First-principles data

r2SCAN+rVV10 predicts that initially bare Ni(100), after adsorbing 8.3 H per nm² (0.96 nm² cell) has a mean Bader charge of added H bonded to 4 Ni of -0.27 e and a r(H-Ni), average bond length for added H atoms bonded to 4 Ni of 1.826 Å.